PBE predicts that a (100)-oriented CaCO surface (#107) (7.2 Å film) has a density of electronic states g(E) within roughly 0.2 eV on either side of the Fermi level of 0.400 states/eV per atom.

PBE+D3(BJ) gives a 2D slab of Ni$_{2}$STe (#160) (2 layers) a density of electronic states g(E) within roughly 0.2 eV on either side of the Fermi level of 0.618 states/eV per atom.

PBEsol gives a (010)-oriented Sr$_{3}$Fe$_{2}$O$_{5}$ surface (#71) (5.7 Å film) a density of electronic states g(E) within roughly 0.2 eV on either side of the Fermi level of 0.452 states/eV per atom, a spin polarisation in the vicinity of the Fermi level of -46.72 % and a largest local magnetic moment (spin contribution) of 2.852 μB.

PBE predicts that CaMn$_{2}$Pb$_{2}$ (#139) (remark: not the ground state) has a density of electronic states g(E) within roughly 0.2 eV on either side of the Fermi level of 0.777 states/eV per atom, a spin polarisation in the vicinity of the Fermi level of -37.52 % and a largest local magnetic moment (spin contribution) of 3.746 μB.

PBEsol predicts that a (11-20)-oriented ZnSnAsSb surface (#160) (6.4 Å film) (remark: doubtful) has a density of electronic states g(E) within roughly 0.2 eV on either side of the Fermi level of 0.267 states/eV per atom.

r²SCAN predicts that the (100) surface of TiAl2 (Cmmm) (7.9 Å film) has a density of electronic states g(E) within roughly 0.2 eV on either side of the Fermi level of 0.674 states/eV per atom.

PBE predicts that CaFe$_{2}$P$_{2}$ (#139) has a density of electronic states g(E) within roughly 0.2 eV on either side of the Fermi level of 0.412 states/eV per atom.

PBE predicts that a (010)-oriented IrPtSi$_{2}$ surface (#11) (7.2 Å film) has a density of electronic states g(E) within roughly 0.2 eV on either side of the Fermi level of 0.431 states/eV per atom.

rSCAN gives a (110)-oriented WMoSi$_{4}$ surface (#67) (7.9 Å film) a density of electronic states g(E) within roughly 0.2 eV on either side of the Fermi level of 0.404 states/eV per atom.

PW91 gives a (0001)-oriented Ru$_{2}$Ir surface (#164) (6.6 Å film) a density of electronic states g(E) within roughly 0.2 eV on either side of the Fermi level of 1.031 states/eV per atom.

PBEsol predicts that a (010)-oriented NbWGe$_{2}$Si$_{2}$ surface (#8) (8.2 Å film) has a density of electronic states g(E) within roughly 0.2 eV on either side of the Fermi level of 0.605 states/eV per atom.

PBEsol predicts that the (11-20) surface of NaMoO2 (R-3m) (4.2 Å film) has a density of electronic states g(E) within roughly 0.2 eV on either side of the Fermi level of 0.614 states/eV per atom.

r²SCAN gives a (001)-oriented Nb$_{2}$CN surface (#59) (6.3 Å film) a density of electronic states g(E) within roughly 0.2 eV on either side of the Fermi level of 0.470 states/eV per atom.

revPBE predicts that a (001)-oriented NaCl-type LaAs surface (9.2 Å film) (remark: doubtful) has a density of electronic states g(E) within roughly 0.2 eV on either side of the Fermi level of 0.055 states/eV per atom.

PBE gives a (100)-oriented MoGeSi surface (#107) (11.4 Å film) a density of electronic states g(E) within roughly 0.2 eV on either side of the Fermi level of 0.585 states/eV per atom.

revPBE predicts that YTlGe (Cmcm) has a density of electronic states g(E) within roughly 0.2 eV on either side of the Fermi level of 0.498 states/eV per atom.

PBEsol predicts that rock-salt TiN (#225) has a density of electronic states g(E) within roughly 0.2 eV on either side of the Fermi level of 0.422 states/eV per atom and an average v$_{F}$ of 7.058 10⁵ m/s.

revPBE+D3(BJ) gives a (001)-oriented face-centered cubic Au surface (6.2 Å film) a density of electronic states g(E) within roughly 0.2 eV on either side of the Fermi level of 0.322 states/eV per atom.

PBEsol predicts that a (111)-oriented L12 Fe$_{3}$Ge surface (4.1 Å film) has a density of electronic states g(E) within roughly 0.2 eV on either side of the Fermi level of 1.121 states/eV per atom, a spin polarisation in the vicinity of the Fermi level of -51.10 % and a largest local magnetic moment (spin contribution) of 2.274 μB.

PBE predicts that a (11-20)-oriented CuMnSe$_{2}$ surface (#166) (3.7 Å film) has a density of electronic states g(E) within roughly 0.2 eV on either side of the Fermi level of 0.336 states/eV per atom, a spin polarisation in the vicinity of the Fermi level of 99.99 % and a largest local magnetic moment (spin contribution) of 3.730 μB.

LDA gives a (010)-oriented Ti$_{4}$CN$_{3}$ surface (#12) (7.5 Å film) (remark: doubtful) a density of electronic states g(E) within roughly 0.2 eV on either side of the Fermi level of 0.377 states/eV per atom.

PBE gives the (111) surface of α′-Ag3In (Pm-3m) (7.3 Å film) (remark: doubtful) a density of electronic states g(E) within roughly 0.2 eV on either side of the Fermi level of 0.454 states/eV per atom.

PBEsol gives Ti$_{2}$CN (#123) a density of electronic states g(E) within roughly 0.2 eV on either side of the Fermi level of 0.309 states/eV per atom and an average v$_{F}$ of 6.075 10⁵ m/s.

PBE predicts that a (100) slab of NiGe (about 8 Å thick) has a density of electronic states g(E) within roughly 0.2 eV on either side of the Fermi level of 0.563 states/eV per atom.

PBE gives a (10-10) film of AuCuSn2 (about 7 Å thick, with Bi for the outermost Sn) (remark: doubtful) a density of electronic states g(E) within roughly 0.2 eV on either side of the Fermi level of 0.376 states/eV per atom.

PBE gives TiMoAl6 (C2/m) a density of electronic states g(E) within roughly 0.2 eV on either side of the Fermi level of 0.260 states/eV per atom.

PBE predicts that the (010) surface of monoclinic CuF2 (P21/c) (9.3 Å film) (remark: doubtful) has a density of electronic states g(E) within roughly 0.2 eV on either side of the Fermi level of 1.152 states/eV per atom.

PBE predicts that a (11-20)-oriented VBC surface (#187) (5.5 Å film) has a density of electronic states g(E) within roughly 0.2 eV on either side of the Fermi level of 0.567 states/eV per atom.

PBE predicts that a (10-10)-oriented AuCdSn$_{2}$ surface (#164) (15.6 Å film) has a density of electronic states g(E) within roughly 0.2 eV on either side of the Fermi level of 0.378 states/eV per atom.

vdW-DF-C09 predicts that a 2D slab of BaZrTe$_{6}$ (#38) (2 layers) has a density of electronic states g(E) within roughly 0.2 eV on either side of the Fermi level of 0.377 states/eV per atom.

PBEsol+D3 gives GeSiCSn (#156) a density of electronic states g(E) within roughly 0.2 eV on either side of the Fermi level of 0.070 states/eV per atom.

PBEsol predicts that a (11-20)-oriented B$_{3}$N$_{2}$P surface (#156) (4.1 Å film) has a density of electronic states g(E) within roughly 0.2 eV on either side of the Fermi level of 0.124 states/eV per atom.